Simulation summary

PtWSe4 (P2/m) by DFT-LDA → calculated bandgap 0.00 eV
Ge1 Sc4 Te7 (P-3m1, no. 164) by rev-vdW-DF2 → calculated bandgap 0.39 eV
theta-Al2O3 (C2/m) by HSE06@PBE → calculated bandgap 6.29 eV; vs lab value: band gap = 7.4 eV (θ)
Ba1 La2 O6 Zr1 (P21/c, no. 14) by HSE06 hybrid DFT → calculated bandgap 3.76 eV